Compound, Space group, System, Method, Remark, Result
MgZn2O3, "P3m1, trigonal", at 16 GPa, PBEsol, without LO-TO splitting, highest zone-center phonon 657 cm⁻¹
Er3CoSi3, "C2/m, monoclinic", -, PBE, -, formation energy -0.80 eV per atom